DFT results

Formula; Theory; Remark; Distance to the nearest Cu atom (at its lowest site) [Å]; Height above the clean surface's outermost atom (at its lowest site) [Å]; Bader charge (at its lowest site) [e]; Magnitude of its Hirshfeld spin moment (at its lowest site) [μB]
one Ir adatom on the Cu(110) surface biaxially compressed by 3%; r2SCAN+rVV10; "the adatom is metastable, as it's lower once it enters or rearranges the surface; the adatom is partly embedded, or the surface buckles under it"; 2.41; 0.63; -0.61; 0.00